Calculated properties

formula & symmetry & system & method & remark & result \\
\hline
cubic BiAuCa₂(1 1 0) & No. 225 & 10.6 Å thick film & vdW-DF2 & - & electron affinity 3.61 eV \\
monoclinic NiPtSb₄ & No. 10 & neutral platinum-on-antimony antisite (next to 2 Ni, 1 Pt and 1 Sb), 24-atom simulation cell & DFT-HSE06 & - & density of states within about 0.4 eV of the Fermi level 0.299 states/eV per atom \\
hexagonal InRuMg₂(0001) & No. 194 & 8.3 Å thick film & rMS-RPBEl & doubtful & work function 3.23 eV \\
orthorhombic Si₂GeSn & No. 25 & substitutional bismuth on the tin site (next to 2 Ge and 2 Sn), sublattice concentration 1/8 & DFT (LDA) & doubtful: it includes the strain energy of another functional's geometry & substitution energy 0.79 eV \\
orthorhombic CuPd₃Fe & No. 63 & - & EAM (force field) & - & shear modulus (Hill average) 48.75 GPa; Young's modulus (Hill average) 133.4 GPa; Poisson's ratio (Hill average) 0.368; longitudinal speed of sound in a polycrystal 4.687 km/s; transverse speed of sound in a polycrystal 2.139 km/s; elastic Debye temperature 300.2 K \\
trigonal ZrSiC₂ & No. 156 & neutral silicon-site vacancy, 36-site supercell, all Δμ = 0 relative to the elemental phases & PET-OMat-S (machine-learned potential) & - & defect formation energy 5.65 eV \\
tetragonal CdHg₂Ti & No. 123 & - & PBEsol+DMFT & - & largest lasting moment of a d shell in the paramagnet 0.901 μB; largest instantaneous moment of a d shell 1.989 μB \\
ScRhCuSi2 & I-4m2 & neutral Si-on-Rh antisite, 25-atom cell & DFT-r2SCAN & - & mean outward shift of the defect site's first shell of neighbours 0.066 Å; largest shift of a host atom 0.067 Å \\
rhombohedral AlGaP₂ & No. 166 & - & MACE-MPA-0 (machine-learned potential) & - & energy of formation -0.31 eV/atom \\
monoclinic Al₂Ga₅Sb₇ & No. 8 & - & DFT-PBEsol & - & lattice constant a 7.499 Å; lattice constant b 4.328 Å; lattice constant c 24.87 Å \\
tetragonal NiPd₅ & No. 123 & - & DFT-PBEsol & - & elastic constant C13 180.7 GPa; elastic constant C33 245.4 GPa; elastic constant C44 100.8 GPa; largest spin moment on one atom 0.915 μB; Poisson's ratio (Hill average) 0.352; longitudinal speed of sound in a polycrystal 4.998 km/s \\
orthorhombic Al₄GaPt & No. 70 & neutral platinum interstitial, 24-site supercell, all Δμ = 0 relative to the elemental phases & r²SCAN+SOC & - & defect formation energy -0.48 eV \\
cubic La₄PoTe₃ & No. 221 & - & DFT-PBEsol & - & density of states within about 0.4 eV of the Fermi level 0.677 states/eV per atom; highest zone-centre vibration of the computed cell 150.4 cm⁻¹; energy of mixing from LaPo and LaTe in the Fm-3m structure 6.102 meV/atom; shear modulus (Hill average) 22.06 GPa; Young's modulus (Hill average) 59.05 GPa; Poisson's ratio (Hill average) 0.338 \\
Pd₄Cr & - & (001) slab, thickness ≈ 8 Å, Ta substituted for the outermost Cr & DFT-PBEsol & - & work function 4.91 eV \\
monoclinic CoTeBr & No. 8 & substitutional chlorine on the tellurium site, sublattice concentration 1/12 & r²SCAN+rVV10 & - & lattice constant a 6.262 Å; lattice constant b 3.605 Å; lattice constant c 6.606 Å; mean distance from the doped site to its 3 nearest neighbours 2.433 Å; change in volume per atom 1.031 % \\
Fe5Co3B8 & Pm & neutral Co vacancy (site 2 of 3), 32-atom cell, from the pure elements & DFT-r2SCAN & - & defect formation energy 1.50 eV \\